Computed values

Formula  Space group  Theory  Vibrational free energy (50 K) [meV/atom]  Vibrational free energy (100 K) [meV/atom]  Vibrational free energy (200 K) [meV/atom]  Vibrational free energy (298 K) [meV/atom]  Vibrational free energy (600 K) [meV/atom]  Vibrational free energy (1000 K) [meV/atom]
rock-salt CaS  -  r²SCAN  37  35  22  -3  -118  -331
O4 Sr2 Zr1  Pbam, no. 55  r²SCAN  54  53  42  23  -74  -260